PtPd2Ge4 in R-3m, (11-20) surface, 7.9 Å film / DFT-PBEsol / density of states within about 0.2 eV of the Fermi level 0.506 states/eV per atom
SrCu3Ge2 (strontium copper germanide) in C2/m, monoclinic, (100)-oriented surface, 14.2-Å-thick slab / DFT-r2SCAN / density of states within about 0.2 eV of the Fermi level 0.293 states/eV per atom
SrMg5In2 in Immm, (010) surface, 4.3 Å film / DFT-PBEsol (remark: doubtful) / density of states within about 0.2 eV of the Fermi level 0.828 states/eV per atom
PdCu8 intermetallic, (100) slab, around 12 Å thick, {110} surface in the parent cubic setting, substitutional Au on the outermost Cu sites / DFT-HSE06 / density of states within about 0.2 eV of the Fermi level 0.186 states/eV per atom
MoNi2 intermetallic in P6/mmm, hexagonal, (10-10)-oriented surface, 10.5-Å-thick slab / GAM / density of states within about 0.2 eV of the Fermi level 1.182 states/eV per atom
Pd3PtGe2 in C2/c, (001) surface, 7.6 Å film / BLYP / density of states within about 0.2 eV of the Fermi level 0.369 states/eV per atom
PtAg3 intermetallic in Pm-3m, cubic / HSE03 / density of states within about 0.2 eV of the Fermi level 0.261 states/eV per atom / mean Fermi velocity 10.94 10⁵ m/s
CoPt4Cu5 in P-1 / MS-PBEl / density of states within about 0.2 eV of the Fermi level 0.639 states/eV per atom / spin polarisation near the Fermi level -21.77 % / largest spin moment on one atom 2.180 μB
MnAu2Ga intermetallic in Fm-3m, cubic, (110)-oriented surface, 6.7-Å-thick slab / WC / density of states within about 0.2 eV of the Fermi level 0.447 states/eV per atom / spin polarisation near the Fermi level -18.38 % / largest spin moment on one atom 4.287 μB
Cu3Al in P63/mmc, (0001) surface, 8.4 Å film / vdW-DF-C09 (remark: doubtful) / density of states within about 0.2 eV of the Fermi level 0.380 states/eV per atom
Pd4Ni2Ge2Si in Amm2, orthorhombic / DFT-r2SCAN / density of states within about 0.2 eV of the Fermi level 0.250 states/eV per atom
Ba2YS3 (barium yttrium sulfide), (10-10) slab, ≈14-Å-thick layer with the outermost Ba substituted by Ca, indices in the ordered crystal's lattice basis / HSE12s+SOC / density of states within about 0.2 eV of the Fermi level 0.303 states/eV per atom
Fe3As in P63/mmc, (10-10) surface, 8.7 Å film / optB86b-vdW / density of states within about 0.2 eV of the Fermi level 0.751 states/eV per atom / spin polarisation near the Fermi level -2.85 % / largest spin moment on one atom 2.463 μB
Ti2Nb2CN3 in C2/m / HSEsol / density of states within about 0.2 eV of the Fermi level 0.249 states/eV per atom
Ca2O2Cl3 in C2/m, monoclinic / DFT-PBEsol / density of states within about 0.2 eV of the Fermi level 0.610 states/eV per atom / shear modulus (Hill average) 9.38 GPa / Young's modulus (Hill average) 23.90 GPa / Poisson's ratio (Hill average) 0.274 / longitudinal speed of sound in a polycrystal 3.550 km/s / transverse speed of sound in a polycrystal 1.980 km/s
ordered Hf0.5Ti0.5N in R-3m, rhombohedral, (11-20)-oriented surface, 6.2-Å-thick slab / r2SCAN+SOC / density of states within about 0.2 eV of the Fermi level 0.538 states/eV per atom
ScPdIn2 in Cmcm, (001) surface, 3.6 Å film / HSE12s / density of states within about 0.2 eV of the Fermi level 1.168 states/eV per atom
La2SeSTe4 in Amm2, orthorhombic / HSE06+D3(BJ) / density of states within about 0.2 eV of the Fermi level 0.140 states/eV per atom
VSnS4 (vanadium tin sulfide) in Pmn21, orthorhombic, free-standing 2D crystal, N = 2 layers / optB86b-vdW (remark: doubtful: the cells may differ in a second way, such as a distortion that only some of them made, so their differences needn't come from the stated change) / density of states within about 0.2 eV of the Fermi level 0.409 states/eV per atom
TiTaNb2N4 (titanium tantalum niobium nitride) in P4mm, tetragonal, (110)-oriented surface, 10.8-Å-thick slab / r2SCAN+D3(BJ)-ATM / density of states within about 0.2 eV of the Fermi level 0.360 states/eV per atom
Pd3Ag intermetallic in P63/mmc, hexagonal, (0001)-oriented surface, 6.9-Å-thick slab / DFT-PBEsol / density of states within about 0.2 eV of the Fermi level 1.436 states/eV per atom
Y4RuCu3 intermetallic, (110) slab, ~7 Å thick / DFT-PBEsol / density of states within about 0.2 eV of the Fermi level 0.814 states/eV per atom
Pd4AuIn in C2/m, (100) surface, 12.6 Å film / DFT-HSE06 / density of states within about 0.2 eV of the Fermi level 0.274 states/eV per atom
LaFeSi3 (lanthanum iron silicide) in I4mm, tetragonal / PBEsol+SOC / density of states within about 0.2 eV of the Fermi level 0.457 states/eV per atom